First-principles data

With r2SCAN, we obtain for an O atom (bonded to 2 In and 1 Ga; 2.75 Å from the defect) at an O vacancy (charge 0; the missing O was bonded to 3 Ga; nearest metals Ga at 1.2 Å, Ga at 1.7 Å, Ga at 3.0 Å, Zn at 3.1 Å and Ga at 3.5 Å) in amorphous mixed oxide of indium, gallium and zinc in the atomic proportions 1:4:1 (remark: such values missed their lab check; a learned potential made the glass) a quadrupole coupling C_Q of ¹⁷O of 5.62 MHz and a field-gradient asymmetry η of 0.32.

Calculations on an O atom (bonded to 2 In and 1 Ga; 3.40 Å from the defect) at interstitial H (charge +1; as a hydroxyl; nearest metals In at 2.7 Å, In at 2.7 Å, In at 2.8 Å, Ga at 3.0 Å and Ga at 3.4 Å) in amorphous indium-gallium oxide (1:1 In:Ga) with LAK on r2SCAN geometries (remark: such values missed their lab check; a learned potential made the glass) yield a quadrupole coupling C_Q of ¹⁷O of 5.16 MHz.

With r2SCAN, we obtain for an O atom (bonded to 2 In and 1 Ga at 1.81 to 2.24 Å) in amorphous mixed oxide of indium, gallium and zinc in the atomic proportions 5:1:3 (no defects, quench #5) (remark: such values missed their lab check; a learned potential made the glass; the sign means little, as η is near 1) a quadrupole coupling C_Q of ¹⁷O of -2.70 MHz and a field-gradient asymmetry η of 0.94.

With r2SCAN, we obtain for an O atom (bonded to 3 In and 1 Ga; 2.55 Å from the defect) at an O vacancy holding one H (charge -1; as H on metal; the missing O was bonded to 1 In, 2 Ga and 1 Zn; nearest metals Ga at 1.6 Å, Ga at 1.6 Å, Zn at 2.1 Å, In at 2.1 Å and In at 3.7 Å) in amorphous mixed oxide of indium, gallium and zinc in the atomic proportions 2:1:1 (remark: such values missed their lab check; a learned potential made the glass; it may ionize in a larger cell; metals trap two of the electrons, and in HSE06 such forms are almost never as stable as charge +1) a quadrupole coupling C_Q of ¹⁷O of -1.85 MHz and a field-gradient asymmetry η of 0.81.

Calculations on an O atom (bonded to 1 In and 3 Zn; 3.63 Å from the defect) at an O vacancy with one H 2.7 Å away (charge -1; as H on metal; the missing O was bonded to 3 In and 1 Zn; the metals nearest to the vacant site are In at 1.5 Å, In at 2.1 Å, Zn at 2.2 Å, In at 2.4 Å and In at 3.7 Å) in amorphous indium-zinc oxide (2:1 In:Zn) with LAK on r2SCAN geometries (remark: such values missed their lab check; a learned potential made the glass; it may ionize in a larger cell; metals trap two of the electrons, and in HSE06 such forms are almost never as stable as charge +1) yield a quadrupole coupling C_Q of ¹⁷O of 2.45 MHz.

With LAK on r2SCAN geometries, we obtain for an O atom (of a hydroxyl; neighbours Ga at 1.88 Å (which has 5 O), Ga at 2.09 Å (5 O); H at 0.990 Å; 0.99 Å from the defect) at interstitial H (charge -1; as a hydroxyl; nearest metals Zn at 2.3 Å, Ga at 2.3 Å, Ga at 2.4 Å, Ga at 2.7 Å and Ga at 3.0 Å) in amorphous gallium-zinc oxide (5:1 Ga:Zn) (remark: such values missed their lab check; a learned potential made the glass; metals trap two of the electrons; includes a lasting rearrangement of the glass; the sign means little, as η is near 1) a quadrupole coupling C_Q of ¹⁷O of -5.63 MHz and a field-gradient asymmetry η of 0.91.

With r2SCAN, we obtain for an O atom (bonded to 4 In and 1 Zn; to 3 In and 1 Zn without the defect; 3.10 Å from the defect) at an O vacancy holding two H (charge +2; as one H on metal and a hydroxyl; the missing O was bonded to 4 In; nearest metals In at 2.1 Å, In at 2.3 Å, In at 2.3 Å, In at 2.6 Å and Ga at 3.5 Å) in amorphous mixed oxide of indium, gallium and zinc in the atomic proportions 3:1:2 (remark: such values missed their lab check; a learned potential made the glass) a quadrupole coupling C_Q of ¹⁷O of 1.98 MHz and a field-gradient asymmetry η of 0.64.

Calculations on an O atom (bonded to 2 In and 1 Zn at 1.86 to 2.10 Å) in amorphous mixed oxide of indium, gallium and zinc in the atomic proportions 1:1:4 (no defects, quench #6) with HSE06 on r2SCAN geometries (remark: such values missed their lab check; a learned potential made the glass) yield a quadrupole coupling C_Q of ¹⁷O of 5.51 MHz.

Calculations on an O atom (bonded to 3 Ga; 2.64 Å from the defect) at an O vacancy (charge 0; the missing O was bonded to 3 Ga; nearest metals Ga at 1.6 Å, Ga at 1.6 Å, Ga at 2.7 Å, Ga at 3.1 Å and Ga at 3.6 Å) in amorphous-phase Ga2O3 with LAK on r2SCAN geometries (remark: such values missed their lab check; a learned potential made the glass) yield a quadrupole coupling C_Q of ¹⁷O of 5.57 MHz.

With HSE06 on r2SCAN geometries, we obtain for an O atom (of a hydroxyl; neighbours In at 2.26 Å (which has 5 O), In at 2.26 Å (6 O), In at 2.30 Å (5 O); H at 1.020 Å; 1.02 Å from the defect) at interstitial H (charge +1; as a hydroxyl; nearest metals In at 2.6 Å, In at 2.6 Å, In at 2.6 Å, In at 2.8 Å and Zn at 2.8 Å) in amorphous In-Zn oxide (In:Zn = 5:1) (remark: such values missed their lab check; a learned potential made the glass; includes a lasting rearrangement of the glass; the sign means little, as η is near 1) a quadrupole coupling C_Q of ¹⁷O of -3.40 MHz and a field-gradient asymmetry η of 0.97.

Calculations on an O atom (bonded to 3 In and 1 Zn; 2.96 Å from the defect) at an O vacancy (charge 0; the missing O was bonded to 3 In and 2 Zn; nearest metals In at 1.5 Å, In at 2.3 Å, In at 2.4 Å, Zn at 2.4 Å and Zn at 2.5 Å) in amorphous mixed oxide of indium, gallium and zinc in the atomic proportions 4:1:1 with r2SCAN (remark: such values missed their lab check; a learned potential made the glass) yield a quadrupole coupling C_Q of ¹⁷O of -1.98 MHz and a field-gradient asymmetry η of 0.77.

With r2SCAN, we obtain for an O atom (bonded to 3 Ga; 2.37 Å from the defect) at interstitial H (charge -1; as a hydroxyl; nearest metals Zn at 2.2 Å, Zn at 2.5 Å, Ga at 2.5 Å, Ga at 2.7 Å and Ga at 2.7 Å) in amorphous Ga-Zn oxide (Ga:Zn = 2:1) (remark: such values missed their lab check; a learned potential made the glass; the structure isn't a minimum in HSE06; metals trap two of the electrons; includes a lasting rearrangement of the glass) a quadrupole coupling C_Q of ¹⁷O of 5.13 MHz and a field-gradient asymmetry η of 0.16.

With r2SCAN, we obtain for an O atom (bonded to 3 In and 1 Ga; 2.49 Å from the defect) at an O vacancy with one H 4.3 Å away (charge -1; as H on metal; the missing O was bonded to 2 In and 1 Ga; the metals nearest to the vacant site are In at 1.8 Å, In at 2.0 Å, In at 2.2 Å, In at 2.3 Å and In at 3.8 Å) in amorphous indium-gallium oxide (2:1 In:Ga) (remark: such values missed their lab check; a learned potential made the glass; it may ionize in a larger cell; metals trap two of the electrons, and in HSE06 such forms are almost never as stable as charge +1; the sign means little, as η is near 1) a quadrupole coupling C_Q of ¹⁷O of 0.97 MHz and a field-gradient asymmetry η of 0.92.

With HSE06 on r2SCAN geometries, we obtain for an O atom (bonded to 3 In and 1 Ga at 1.92 to 2.23 Å) in amorphous indium-gallium oxide (3:1 In:Ga) (no defects, quench #6) (remark: such values missed their lab check; a learned potential made the glass; the sign means little, as η is near 1) a quadrupole coupling C_Q of ¹⁷O of 1.64 MHz.

With r2SCAN, we obtain for an O atom (bonded to 3 Ga; to 4 Ga without the defect; 3.06 Å from the defect) at an O vacancy (charge 0; the missing O was bonded to 1 In and 2 Ga; nearest metals Ga at 1.6 Å, Ga at 2.1 Å, In at 2.2 Å, Ga at 3.0 Å and Ga at 3.3 Å) in amorphous indium-gallium oxide (1:5 In:Ga) (remark: such values missed their lab check; a learned potential made the glass) a quadrupole coupling C_Q of ¹⁷O of 2.88 MHz and a field-gradient asymmetry η of 0.58.

With r2SCAN, we obtain for an O atom (bonded to 4 Zn; 3.35 Å from the defect) at interstitial H (charge -1; as a hydroxyl; nearest metals Zn at 2.5 Å, Zn at 2.6 Å, Zn at 2.7 Å, In at 2.9 Å and Zn at 3.2 Å) in amorphous indium-zinc oxide (1:1 In:Zn) (remark: such values missed their lab check; a learned potential made the glass; it may ionize in a larger cell; metals trap two of the electrons, and in HSE06 such forms are almost never as stable as charge +1) a quadrupole coupling C_Q of ¹⁷O of 2.93 MHz and a field-gradient asymmetry η of 0.49.

With HSE06 on r2SCAN geometries, we obtain for an O atom (bonded to 2 In and 1 Ga; 3.47 Å from the defect) at an O vacancy holding one H (charge -1; as H on metal; the missing O was bonded to 3 In and 1 Ga; nearest metals In at 1.8 Å, Ga at 1.9 Å, In at 2.4 Å, In at 2.8 Å and In at 3.4 Å) in amorphous mixed oxide of indium, gallium and zinc in the atomic proportions 10:1:1 (remark: such values missed their lab check; a learned potential made the glass; it may ionize in a larger cell; metals trap two of the electrons, and in HSE06 such forms are almost never as stable as charge +1) a quadrupole coupling C_Q of ¹⁷O of 4.17 MHz.

Calculations on an O atom (bonded to 1 Ga and 2 Zn; 2.64 Å from the defect) at an O vacancy with one H 2.3 Å away (charge -1; as H on metal; the missing O was bonded to 2 Ga and 1 Zn; the metals nearest to the vacant site are Ga at 1.6 Å, Ga at 1.8 Å, Zn at 2.5 Å, Zn at 2.9 Å and Zn at 3.3 Å) in amorphous Ga-Zn oxide (Ga:Zn = 1:5) with LAK on r2SCAN geometries (remark: such values missed their lab check; a learned potential made the glass; metals trap two of the electrons, and in HSE06 such forms are almost never as stable as charge +1) yield a quadrupole coupling C_Q of ¹⁷O of 4.62 MHz.

With r2SCAN, we obtain for an O atom (bonded to 1 In and 2 Ga; to 2 In and 2 Ga without the defect; 2.60 Å from the defect) at an O vacancy holding two H (charge 0; as two H on metals; the missing O was bonded to 1 In, 1 Ga and 1 Zn; nearest metals Ga at 1.8 Å, Zn at 1.9 Å, In at 2.2 Å, Ga at 3.2 Å and Ga at 3.5 Å) in amorphous mixed oxide of indium, gallium and zinc in the atomic proportions 3:2:1 (remark: such values missed their lab check; a learned potential made the glass) a quadrupole coupling C_Q of ¹⁷O of 4.32 MHz and a field-gradient asymmetry η of 0.60.

With r2SCAN, we obtain for an O atom (bonded to 1 In and 2 Ga; 2.91 Å from the defect) at an O vacancy holding one H (charge -1; as H on metal; the missing O was bonded to 1 In and 3 Ga; nearest metals Ga at 1.7 Å, Ga at 1.9 Å, Ga at 2.2 Å, In at 2.5 Å and Ga at 3.4 Å) in amorphous indium-gallium oxide (1:2 In:Ga) (remark: such values missed their lab check; a learned potential made the glass; it may ionize in a larger cell; metals trap two of the electrons, and in HSE06 such forms are almost never as stable as charge +1; the sign means little, as η is near 1) a quadrupole coupling C_Q of ¹⁷O of 4.73 MHz and a field-gradient asymmetry η of 0.93.

Calculations on an O atom (neighbours Ga at 1.84 Å (which has 4 O), Zn at 1.93 Å (4 O), In at 2.21 Å (6 O); 3.0 Å from the defect) at an O vacancy (charge +2; the missing O was bonded to 1 Ga and 3 Zn; nearest metals Zn at 2.0 Å, Zn at 2.0 Å, Ga at 2.2 Å, Zn at 2.8 Å and Ga at 3.0 Å) in amorphous In-Ga-Zn oxide (In:Ga:Zn = 1:3:6) with r2SCAN (remark: such values missed their lab check; a learned potential made the glass; includes a lasting rearrangement of the glass; the sign means little, as η is near 1) yield a quadrupole coupling C_Q of ¹⁷O of -3.67 MHz and a field-gradient asymmetry η of 0.98.

With LAK on r2SCAN geometries, we obtain for an O atom (bonded to 1 In, 1 Ga and 2 Zn; 2.79 Å from the defect) at an O vacancy holding one H (charge -1; as H on metal; the missing O was bonded to 2 Ga and 1 Zn; nearest metals Ga at 1.6 Å, Zn at 1.7 Å, Ga at 1.9 Å, Ga at 2.9 Å and Zn at 3.4 Å) in amorphous mixed oxide of indium, gallium and zinc in the atomic proportions 1:3:2 (remark: such values missed their lab check; a learned potential made the glass; it may ionize in a larger cell; metals trap two of the electrons, and in HSE06 such forms are almost never as stable as charge +1; the sign means little, as η is near 1) a quadrupole coupling C_Q of ¹⁷O of 1.86 MHz.

Calculations on an O atom (bonded to 2 In and 1 Zn; 2.57 Å from the defect) at interstitial H (charge -1; as H on metal; nearest metals Ga at 1.7 Å, Zn at 1.8 Å, Ga at 2.7 Å, Ga at 3.1 Å and In at 3.2 Å) in amorphous mixed oxide of indium, gallium and zinc in the atomic proportions 2:3:1 with r2SCAN (remark: such values missed their lab check; a learned potential made the glass; usually not the lowest form at this charge; the sign means little, as η is near 1) yield a quadrupole coupling C_Q of ¹⁷O of 2.61 MHz and a field-gradient asymmetry η of 0.96.

Calculations on an O atom (bonded to 4 Zn; 3.52 Å from the defect) at an O vacancy (charge +2; the missing O was bonded to 1 In, 1 Ga and 2 Zn; nearest metals Zn at 2.2 Å, Ga at 2.3 Å, Zn at 2.4 Å, In at 2.6 Å and Zn at 3.4 Å) in amorphous mixed oxide of indium, gallium and zinc in the atomic proportions 2:1:3 with r2SCAN (remark: such values missed their lab check; a learned potential made the glass) yield a quadrupole coupling C_Q of ¹⁷O of -2.64 MHz and a field-gradient asymmetry η of 0.47.

With r2SCAN, we obtain for an O atom (neighbours Ga at 1.89 Å (which has 5 O), Zn at 1.96 Å (3 O), Zn at 1.97 Å (4 O), Zn at 2.02 Å (4 O); 2.76 Å from the defect) at an O vacancy holding one H (charge +1; as H on metal; the missing O was bonded to 1 Ga and 2 Zn; nearest metals Ga at 1.7 Å, Zn at 1.9 Å, Zn at 3.3 Å, Zn at 3.3 Å and Ga at 3.3 Å) in amorphous gallium-zinc oxide (1:2 Ga:Zn) (remark: such values missed their lab check; a learned potential made the glass) a quadrupole coupling C_Q of ¹⁷O of 3.01 MHz and a field-gradient asymmetry η of 0.83.

With HSE06 on r2SCAN geometries, we obtain for an O atom (bonded to 2 In and 1 Zn; 3.41 Å from the defect) at an O vacancy holding two H (charge +2; as one H on metal and a hydroxyl; the missing O was bonded to 2 In and 2 Zn; nearest metals Zn at 1.9 Å, In at 2.2 Å, In at 2.5 Å, Zn at 2.6 Å and Ga at 3.3 Å) in amorphous mixed oxide of indium, gallium and zinc in the atomic proportions 1:1:2 (remark: such values missed their lab check; a learned potential made the glass) a quadrupole coupling C_Q of ¹⁷O of 4.39 MHz.

Calculations on an O atom (bonded to 2 In and 2 Zn; 4.00 Å from the defect) at interstitial H (charge -1; as a hydroxyl; nearest metals Zn at 2.4 Å, Zn at 2.4 Å, In at 2.6 Å, In at 2.7 Å and Ga at 3.1 Å) in amorphous mixed oxide of indium, gallium and zinc in the atomic proportions 5:1:6 with LAK on r2SCAN geometries (remark: such values missed their lab check; a learned potential made the glass; it may ionize in a larger cell; metals trap two of the electrons, and in HSE06 such forms are almost never as stable as charge +1) yield a quadrupole coupling C_Q of ¹⁷O of -2.64 MHz.

Calculations on an O atom (of a hydroxyl; neighbours In at 2.23 Å (which has 6 O), In at 2.38 Å (5 O), In at 2.59 Å (5 O); H at 0.986 Å; 0.99 Å from the defect) at interstitial H (charge -1; as a hydroxyl; nearest metals In at 2.5 Å, In at 2.6 Å, In at 2.8 Å, In at 2.9 Å and In at 3.0 Å) in amorphous-phase In2O3 with r2SCAN (remark: such values missed their lab check; a learned potential made the glass; it may ionize in a larger cell; metals trap two of the electrons, and in HSE06 such forms are almost never as stable as charge +1; includes a lasting rearrangement of the glass) yield a quadrupole coupling C_Q of ¹⁷O of -5.12 MHz and a field-gradient asymmetry η of 0.41.

With LAK on r2SCAN geometries, we obtain for an O atom (bonded to 2 In and 2 Zn; to 1 In and 2 Zn without the defect; 3.76 Å from the defect) at an O vacancy (charge 0; the missing O was bonded to 4 Zn; nearest metals Zn at 1.2 Å, Zn at 1.5 Å, Zn at 2.6 Å, Zn at 3.0 Å and Zn at 3.0 Å) in amorphous indium-zinc oxide (1:3 In:Zn) (remark: such values missed their lab check; a learned potential made the glass; it may ionize in a larger cell; includes a lasting rearrangement of the glass) a quadrupole coupling C_Q of ¹⁷O of -0.89 MHz.

Calculations on an O atom (bonded to 2 In and 2 Zn at 1.93 to 2.23 Å) (the lower in coupling of 2 such) in amorphous indium-zinc oxide (1:2 In:Zn) (no defects, quench #7) with r2SCAN (remark: such values missed their lab check; a learned potential made the glass) yield a quadrupole coupling C_Q of ¹⁷O of -2.82 MHz and a field-gradient asymmetry η of 0.64.

Calculations on an O atom (bonded to 4 In; 2.84 Å from the defect) at an O vacancy with one H 2.8 Å away (charge -1; as H on metal; the missing O was bonded to 3 In; the metals nearest to the vacant site are In at 1.6 Å, In at 1.8 Å, In at 2.3 Å, In at 3.2 Å and Ga at 3.6 Å) in amorphous mixed oxide of indium, gallium and zinc in the atomic proportions 3:1:1 with r2SCAN (remark: such values missed their lab check; a learned potential made the glass; it may ionize in a larger cell; metals trap two of the electrons, and in HSE06 such forms are almost never as stable as charge +1) yield a quadrupole coupling C_Q of ¹⁷O of 2.11 MHz and a field-gradient asymmetry η of 0.49.